DFT results

According to HSE03, a neutral vacancy on the Mn sublattice (V_{Mn}) in a sheet of MnSbTe (36-atom cell) (remark: doubtful: this k-mesh is coarse for a metal) has a work function of 4.31 eV.
According to vdW-DF2, a (001) surface slab of Mg₂ZnZr₂ (about 10 Å thick (on the ordered crystal's own axes), with In for the outermost Mg) has a density of states within about 0.2 eV of the Fermi level of 1.214 states/eV per atom.
At the r²SCAN level, the (100) surface plane of Cr₂O₈ScY (I-4m2) (10.4 Å film) shows a density of states within about 0.2 eV of the Fermi level of 0.260 states/eV per atom, a spin polarisation near the Fermi level of 100 % and a largest spin moment on one atom of 1.415 μB.
At the r²SCAN level, the (11-20) surface plane of C₂Sc₄SeSn (P-6m2) (6.8 Å film) shows a work function of 2.83 eV.